Crystal	Space group	System	Method	Result
orthorhombic Ti₂PbBaO₆	Amm2, No. 38	uniaxially strained by +2.4% along [010], zero transverse strain	PET-OMAD-S (machine-learned potential)	total energy per atom referenced to zero strain 5.121 meV atom⁻¹; uniaxial stress (tension positive) 5.211 GPa
tetragonal CoRu₃MoTi₃	P4mm, No. 99	under biaxial strain of +3% in the (100) plane	CHGNet 0.3.0 (machine-learned potential)	total energy per atom referenced to zero strain 8.518 meV atom⁻¹; avg. in-plane stress (+ = tension) 3.210 GPa